Computed values

Q: What does r2SCAN+rVV10 with HSE06 band edges give for the cubic Cs₂SnCl₆(111)/trigonal SrMg₂As₂(0001) heterojunction?
A: The valence band offset (film relative to the substrate) is -2.78 eV and the conduction band offset (film relative to the substrate) is -0.723 eV.

Q: What does r2SCAN+rVV10 give for a B3 BeTe(110)/tetragonal Ba₂SnO₄(001) stack, coincidence cell 2?
A: The interfacial work of separation is 0.257 J/m2, the d_min (film–substrate) is 3.58 Å and the interfacial dipole is 0.189 eV.

Q: What does r2SCAN+rVV10 with HSE06 band edges give for Pnma SnS(100) on Fm-3m CsH(100), fit 3?
A: The valence band offset (film relative to the substrate) is -0.0736 eV and the conduction band offset (film relative to the substrate) is -2.07 eV.

Q: What does r2SCAN+rVV10 with HSE06 band edges give for monoclinic CuAl(112̄)/TiO₂(110) [P4₂/mnm] (remark: this method failed a lab check: a barrier's change between two metals on one substrate)?
A: The Ec − EF at the interface is 0.379 eV and the EF − Ev at the interface is 3.00 eV.

Q: What does r2SCAN+rVV10 give for P-62m Pd2Si(0001) on Fm-3m CeO2(111) (remark: this method failed a lab check: work of separation)?
A: The interfacial work of separation is 1.69 J/m2.

Task: estimate the r2SCAN+rVV10 result for an α-Al(111)/rhombohedral KPrS₂(0001) stack (remark: this method failed a lab check: work of separation).
Answer: interfacial work of separation 0.219 J/m2

Q: What does HSE06 with r2SCAN's spin-orbit shift give for a SrFI/PtSSe van der Waals heterostructure?
A: The calculated energy gap of the bottom layer is 2.11 eV and the calculated energy gap of the top layer is 5.42 eV.

Q: What does r2SCAN+rVV10 give for a tetragonal Ir₃Si(110)/monoclinic Bi₂Se₃O₁₀(100) stack (remark: this method failed a lab check: work of separation)?
A: The interfacial work of separation is 1.47 J/m2.

Q: What does r2SCAN+rVV10 give for P-6m2 ZrTe(11-20) on P42/mnm MgF2(110)?
A: The d_min (film–substrate) is 2.32 Å and the interfacial dipole is 0.246 eV.

Task: estimate the r2SCAN+rVV10 with HSE06 band edges result for the trigonal Se(101̄0)/tetragonal MnF₂(100) heterojunction.
Answer: valence band offset (film relative to the substrate) 1.33 eV and conduction band offset (film relative to the substrate) -1.92 eV

Task: estimate the HSE06 with r2SCAN's spin-orbit shift result for a CdBr₂/BiTeCl van der Waals heterostructure.
Answer: calculated energy gap of the bottom layer 1.54 eV and calculated energy gap of the top layer 4.38 eV

Q: What does r2SCAN+rVV10 give for a wolframite-type ZnWO₄(111)/monoclinic TaON(111̄) stack?
A: The interfacial work of separation is 1.70 J/m2, the d_min (film–substrate) is 2.02 Å and the interfacial dipole is 0.560 eV.